Crystal	Space group	System	Method	Remark	Result
Zr2S3	P-31c, No. 163	Zr-site Ta (Ta_Zr) (site 2 of 3), site fraction 1/16	GAM	doubtful: it includes the strain energy of another functional's geometry	energy of substitution 2.14 eV
In3Al3P2As4	C222, No. 21	-	r2SCAN+D3(BJ)-ATM	-	average electronic part of the relative permittivity 9.256; zero-frequency electronic refractive index (directional average) 3.042
Mg4VO5	I4/m	(001) surface, 8.5 Å film	DFT-HSE06	not the ground state	γ_surf 1.01 J m-2
1T-VS2	P-3m1	-	r2SCAN-L	-	density of states within about 0.4 eV of the Fermi energy 0.603 states/eV per atom; spin polarization P close to the Fermi level 51.33 %; maximum spin magnetic moment on a single atom 1.001 Bohr magnetons